Simulation summary

Task: estimate the r2SCAN+rVV10 result for the etch step SOCl2(g) → Cl (on 2 La) + SOCl (on 1 La and 1 O), with the surface's La-O formed (SOCl2 breaking its S-Cl bond) on clean La₂O₃(0001) (hexagonal polymorph) (simulation cell of 1.20 nm²) (remark: the saddle covers only a later part of the step).
Answer: Cl-S distance at the transition state (a bond that the reaction breaks) 2.50 Å